Computed values

GdAl0.5Ga0.5O3 (Pnma), random alloy | r2SCAN | volume 10.8 Å³/atom
Nb0.5Mo0.5 (Im-3m), random alloy | r2SCAN | mixing energy -87.1 meV/atom | interaction parameter -0.348 eV per shared site | density 9.39 g/cm³ | volume above Vegard's law -0.6 %